{"compound": "InGa4AlAs6", "space_group": "#156", "method": "TASK", "m_e* [mₑ]": 0.09}
{"compound": "BaCa4Cd", "space_group": "#123", "system": "biaxially strained by +3% in the (001) plane", "method": "AM05", "remark": "without LO-TO splitting", "ω_max(Γ) [cm⁻¹]": 183}